Computed values

With PBEsol, we obtain for Al on the Zn site (AlZn) in rhombohedral Cu4Zn3 (R-3, rhombohedral) (dopant: Al, 8.33%) an electronic DOS in a window of about ±0.4 eV centered on the Fermi energy of 0.266 states/eV per atom.

Calculations on Pd substituting for Ru in NbRuCu4 (F-43m) (25% Pd) with r2SCAN+rVV10 yield an electronic DOS in a window of about ±0.4 eV centered on the Fermi energy of 0.483 states/eV per atom.

With HSE06, we obtain for P substituting for Te (site 1 of 2) in Y8GaTe4S3 (R-3m) (1 in 8) an electronic DOS in a window of about ±0.4 eV centered on the Fermi energy of 0.308 states/eV per atom.

Calculations on Ge substituting for Sn in AuInSn (P42/mmc) (25% Ge) with SCAN yield an electronic DOS in a window of about ±0.4 eV centered on the Fermi energy of 0.339 states/eV per atom.

Calculations on Pt4Ni3Al2 (C2/m) with HSE06 yield an electronic DOS in a window of about ±0.4 eV centered on the Fermi energy of 0.585 states/eV per atom.

With PBEsol, we obtain for a Ni substitutional (NiAg) (site 1 of 2) in 4H hexagonal Ag (1-in-36 replacement) an electronic DOS in a window of about ±0.4 eV centered on the Fermi energy of 0.299 states/eV per atom.

With optB88-vdW, we obtain for a neutral vacant Se site (VSe) in monoclinic NbWS3Se (Pm, monoclinic) (36-atom supercell) an electronic DOS in a window of about ±0.4 eV centered on the Fermi energy of 0.382 states/eV per atom.

Calculations on orthorhombic TaMoSe3Te (Pmm2, orthorhombic) with LDA+SOC yield an electronic DOS in a window of about ±0.4 eV centered on the Fermi energy of 0.594 states/eV per atom.

With AM05, we obtain for Ag substituting for Ti (site 2 of 3) in Ti3WAl2C2 (P3m1) (1 in 12) an electronic DOS in a window of about ±0.4 eV centered on the Fermi energy of 0.458 states/eV per atom.

Calculations on Ta3WIr4 (Pmmm) with PBEsol yield an electronic DOS in a window of about ±0.4 eV centered on the Fermi energy of 0.647 states/eV per atom.

With BEEF-vdW, we obtain for a neutral vacant Al site (VAl) in tetragonal Rh3CuAl2 (P4/mmm, tetragonal) (24-atom supercell) an electronic DOS in a window of about ±0.4 eV centered on the Fermi energy of 0.766 states/eV per atom.

With r2SCAN+SOC, we obtain for N substituting for C (next to 3 Nb and 3 Ta) in VNb2TaC4 (R-3m) (1 in 16) an electronic DOS in a window of about ±0.4 eV centered on the Fermi energy of 0.386 states/eV per atom.

With r2SCAN, we obtain for Fe substituting for Ge in AgGeSiP3 (Cm) (16.7% Fe) an electronic DOS in a window of about ±0.4 eV centered on the Fermi energy of 0.143 states/eV per atom, a spin polarisation near the Fermi level of -8.86 %, a total spin magnetic moment of the cell of 3.323 μ_B and a largest atomic spin magnetic moment of 2.899 μ_B.

Calculations on a neutral Si antisite on the Ni site (SiNi) (10-fold site) in tetragonal CeNi9Si2 (I41/amd, tetragonal) (24-atom supercell) with PBEsol (remark: doubtful: the average over energy may be far from the value at the Fermi level itself, and can even change the other way) yield an electronic DOS in a window of about ±0.4 eV centered on the Fermi energy of 1.129 states/eV per atom.

Calculations on tetragonal BaAl2Ge2 (I4/mmm, tetragonal) with optB88-vdW yield an electronic DOS in a window of about ±0.4 eV centered on the Fermi energy of 0.241 states/eV per atom.

Calculations on triclinic ZrTiMo2C4 (P-1, triclinic) with optB88-vdW yield an electronic DOS in a window of about ±0.4 eV centered on the Fermi energy of 0.348 states/eV per atom.

Calculations on Fe on the Si site (FeSi) in orthorhombic Co2Si (dopant: Fe, 12.5%) with HISS yield an electronic DOS in a window of about ±0.4 eV centered on the Fermi energy of 0.188 states/eV per atom, a spin polarisation near the Fermi level of 9.75 %, a total spin magnetic moment of the cell of 23.7 μ_B and a largest atomic spin magnetic moment of 3.277 μ_B.

Calculations on tetragonal RuPt2Ni2Al5 (P4mm, tetragonal) with optB86b-vdW yield an electronic DOS in a window of about ±0.4 eV centered on the Fermi energy of 0.391 states/eV per atom.

With r2SCAN+SOC, we obtain for a neutral Pt antisite on the Ta site (PtTa) in trigonal TaPtS2Se2 (P3m1, trigonal) (24-atom supercell) an electronic DOS in a window of about ±0.4 eV centered on the Fermi energy of 0.285 states/eV per atom.

Calculations on La2PdCu3Al4 (P-4m2) with HSE06 yield an electronic DOS in a window of about ±0.4 eV centered on the Fermi energy of 0.548 states/eV per atom.

With r2SCAN, we obtain for monoclinic SrIr5Zn7 (C2, monoclinic) an electronic DOS in a window of about ±0.4 eV centered on the Fermi energy of 0.527 states/eV per atom.

Calculations on a neutral vacant C site (VC) (site 6 of 7) in orthorhombic Hf4Nb2TiC7 (Imm2, orthorhombic) (28-atom supercell) with r2SCAN yield an electronic DOS in a window of about ±0.4 eV centered on the Fermi energy of 0.228 states/eV per atom.

Calculations on BaLaTe2 (P4/mmm) with HSE06 yield an electronic DOS in a window of about ±0.4 eV centered on the Fermi energy of 0.385 states/eV per atom.

With HSE06, we obtain for Ge substituting for Ga in Hf2Cu2Ga (P4/mbm) (1 in 6) an electronic DOS in a window of about ±0.4 eV centered on the Fermi energy of 0.410 states/eV per atom.